Computed values

Calculations on Li4BaSb2 (R-3m) with PBEsol yield a ΘD (elastic) of 280.1 K.
With HSE06, we obtain for HfRu2Ga (Immm) an average volume per atom of 15.1 Å³ per atom.